First-principles data

GaAs in F-43m, full screw dislocation, Burgers vector 1/2⟨110⟩, line along ⟨110⟩, core structure: shuffle set, in the middle of a six-membered ring, dipole array with cores 20 Å apart | r2SCAN (remark: not checked against measurements) | min. core bond angle: 90 ° | maximum bond angle at the dislocation core: 131 ° | (ΔV/V_bulk)_min of the atomic Voronoi cells at the core: -2.2 % | maximum change in atomic Voronoi volume relative to bulk at the dislocation core: 1.8 %